When orthorhombic YRhAl (Pnma, #62) is calculated with DFT-PBEsol, the resistivity of a square wire of width 8 nm at room temperature is 36.4 micro-ohm cm.

We ran DFT-r2SCAN on ABW-type CsFeSiO₄ and found that its D_calc is 3.84 g/cm^3, its ΔE vs. competing phases is -27 meV/atom and its cohesive energy of the solid is 5.44 eV/atom.

When ScAgSn (Ima2) is calculated with DFT-r2SCAN, the E_f is -0.5 eV/atom.

When Mg5SeS4 (R-3m) (temperature: 300) is calculated with DFT-r2SCAN, the κ_L along the highest-κ direction at room temperature (r2SCAN, BTE) is 6.77 W m⁻¹ K⁻¹, the isotopically pure average lattice thermal conductivity at room temperature (r2SCAN, BTE) is 6.32 W m⁻¹ K⁻¹, the Γ_4ph/Γ_total of heat-carrying phonons at room temperature (r2SCAN, BTE) is 13.8 %, the mean free path above which phonons carry half of the heat at room temperature (Boltzmann transport, r²SCAN) is 11.3 nm, the a-axis lattice thermal conductivity at room temperature (r2SCAN, phonon BTE) is 6.77 W m⁻¹ K⁻¹ and the r2SCAN lattice thermal conductivity κ_L in the b direction at room temperature from the phonon Boltzmann equation is 6.77 W m⁻¹ K⁻¹.

When kesterite Ag₂ZnSiSe₄ is calculated with G₀W₀@r2SCAN, with spin-orbit coupling where it matters, at 300 K, the conduction-band density of states mass from G₀W₀ is 0.14 m_e.

When Ti5TaN6 (C2/m) is calculated with DFT-r2SCAN, the minimum plasma frequency over all directions is 7.37 eV, the maximum directional plasma frequency ω_p,max is 7.74 eV, the a-axis plasma energy ħω_p is 7.49 eV, the ω_p (E ∥ b) is 7.60 eV, the ω_p (E ∥ c) is 7.51 eV and the v_F (rms) is 7.13 10⁵ m/s.

We ran r2SCAN+rVV10 on trigonal In₂S (P-3m1, #164) and found that its E_f is -0.4 eV/atom.

When GaGeI (Cmcm) is calculated with r2SCAN+rVV10, the atomic volume is 30 A^3/atom.

We ran DFT-r2SCAN on hexagonal Ti₃RhC₂ (P6₃/mmc, #194) and found that its modulus of elasticity in shear is 96 GPa and its Young's modulus E is 251 GPa.

When hexagonal ScFe₆Ge₆ (P6/mmm, #191) is calculated with r2SCAN+DMFT at 600 K with a fixed double counting, the change in resistivity ρ on lowering the assumed scattering rate from Γ to Γ/10 is 18 % and the paramagnetic-state electron thermal conductivity at 600 K from dynamical mean-field theory is 11.9 W m⁻¹ K⁻¹.

We ran r2SCANh on Bi4Ti3O12 (Pc) and found that its magnetic moment per atom is 0.0 μB/atom.

When monoclinic AgAlSeS (Cc, #9) is calculated with DFT-r2SCAN, the atomic volume is 23 A^3/atom.

We ran the Boltzmann equation for a metal (r2SCAN, scaled by Ziman's formula, with PBEsol's spin-orbit correction) on tetragonal Ta₄SiB (P4/mcc, #124) and found that its r2SCAN Ziman electron-phonon resistivity at 77 K, SOC-corrected where applicable is 4.31 micro-ohm cm.

We ran DFT-r2SCAN on BaZrSi3O9 (P-6c2) and found that its highest piezoelectric coupling k² for thickness-longitudinal vibration is 0.2 %, its largest d_33 over all crystal orientations is 1.6 pC/N, its highest longitudinal piezoelectric stress constant is 0.17 C m⁻², its highest e31,f of a substrate-clamped film is 0.24 C m⁻², its maximum longitudinal piezoelectric voltage coefficient is 20.9 mV m/N and its (e31,f²/ε)_max is 0.7 GPa.

We ran phonons at Γ and the response to a field (r2SCAN) on orthorhombic Mg₃V₂O₈ (Cmce, #64) and found that its AMSET input static dielectric constant ε_0 is 9.0 and its effective polar optical phonon energy is 78 meV.

When monoclinic HfO₂ is calculated with an optimally tuned hybrid (PBE-based), the tuned short-range exact-exchange admixture is 26.7 % and the spread of the Wannier function used for tuning is 1.07 Å².

When tetragonal KCdSb (P4/nmm, #129) is calculated with Meep, on r2SCAN with the gap of HSE06, the WGP extinction ratio at 365 nm is 28.2 dB and the transmittance of the wire-grid polariser at a wavelength of 365 nm is 65 %.

We ran DFT-HSE06 on orthorhombic Y₂GaS (Cmcm, #63) and found that its magnetic moment per atom is 0.0 μB/atom.

When orthorhombic K₈As₂Te (Immm, #71) is calculated with r2SCAN+rVV10, the E_f is -0.7 eV/atom.

We ran DFT-r2SCAN on orthorhombic Ca₃Ag₆In₅ (0 1 1) (Immm, #71) and found that its surface energy per unit area is 0.7 J/m^2.

We ran DFT-r2SCAN on rhombohedral ZrTaC₂ (R-3m, #166) and found that its r2SCAN plasma frequency is 6.23 eV, its r2SCAN resistivity of a square wire of width 8 nm at room temperature is 30.5 micro-ohm cm, its ρ_ph(77 K) from Ziman's formula with r2SCAN is 1.90 micro-ohm cm, its Drude relaxation time at room temperature (r2SCAN) is 7.2 fs, its r2SCAN relative temperature coefficient of the electron-phonon resistivity, d(ln ρ)/dT, at room temperature is 0.448 % per K and its electrical resistivity anisotropy ratio (max/min) is 1.15.

We ran DFT-r2SCAN on Li2HgSiO4 (I-42m) (remark: without LO-TO splitting) and found that its ω_max(Γ) is 878 1/cm.

When cubic KMgBO₃ (P2₁3, #198) is calculated with DFT-r2SCAN, the a-axis lattice thermal conductivity at room temperature (r2SCAN, phonon BTE) is 2.43 W m⁻¹ K⁻¹, the r2SCAN lattice thermal conductivity κ_L in the b direction at room temperature from the phonon Boltzmann equation is 2.43 W m⁻¹ K⁻¹, the lattice contribution to the c-axis thermal conductivity at room temperature from Boltzmann transport theory at the r2SCAN level is 2.43 W m⁻¹ K⁻¹, the mean free path above which phonons carry half of the heat at room temperature (Boltzmann transport, r²SCAN) is 14.5 nm, the isotopically pure average lattice thermal conductivity at room temperature (r2SCAN, BTE) is 2.45 W m⁻¹ K⁻¹ and the Γ_4ph/Γ_total of heat-carrying phonons at room temperature (r2SCAN, BTE) is 11.5 %.

We ran DFT-r2SCAN on tetragonal Pd₅TlAs (P4/mmm, #123) and found that its magnetic moment per atom is 0.0 μB/atom.

We ran DFT-r2SCAN on Rb2TeS (Pnma) and found that its atomic volume is 37 A^3/atom.

When rhombohedral Ti₅Si₂N₃ (01-18) (R-3m, #166) is calculated with DFT-r2SCAN, the electron work function is 3.4 eV.

When tetragonal CaLaSi₄ (I-4m2, #119) is calculated with DFT-r2SCAN, the r2SCAN plasma frequency is 4.18 eV, the r2SCAN resistivity of a square wire of width 8 nm at room temperature is 34.8 micro-ohm cm, the ρ_ph(77 K) from Ziman's formula with r2SCAN is 3.77 micro-ohm cm, the Drude relaxation time at room temperature (r2SCAN) is 9.8 fs, the phonon-limited (1/ρ)(dρ/dT) at room temperature is 0.381 % per K and the resistivity ratio of the least conductive to the most conductive direction at the r2SCAN level is 3.54.

When tetragonal AgZnGaS₃ (I-42d, #122) (temperature: 600, bands: hse06, carriers: electrons, doping: 19) is calculated with phonons at Γ and the response to a field (r2SCAN), the AMSET input static dielectric constant ε_0 is 9.0 and the effective polar optical phonon energy is 39 meV.

We ran DFT-r2SCAN on trigonal HfTaN (P-3m1, #164) and found that its B_0 is 240 GPa.

When Cu6Au5Si (Immm) is calculated with DFT-r2SCAN, the spectral bandwidth of optical hyperbolicity is 0.00 eV, the CIELAB chroma is 9, the L* is 84, the a* (CIE 1976 L*a*b*) is 4, the b* (yellowness/blueness) is 8 and the lowest principal plasma energy is 5.28 eV.

When AlTaO4 (Pbcn) is calculated with r2SCANh (remark: without LO-TO splitting), the ω_max(Γ) is 883 1/cm.

We ran Boltzmann equation in r2SCAN+rVV10, with Rb's mass set to 133 on RbLiZnS2 (I-4m2) (temperature: 300, grain: 50, mass of: Rb, mass: 133.0) and found that its average lattice thermal conductivity at room temperature for a grain size of 50 nm (BTE, r2SCAN, atomic mass of one element modified) is 1.73 W m⁻¹ K⁻¹.